First-principles data

Cd7STe6 in R3m, neutral Te vacancy (site 5 of 6), 42-atom cell by r2SCAN → mean outward shift of the defect site's first shell of neighbours -0.109 Å, largest shift of a host atom 1.321 Å